DFT results

Formula; Space group; Case; Method; Work function [eV]
(100) Ga2Hf surface; #65; 7.9-Å-thick slab; TM; 4.31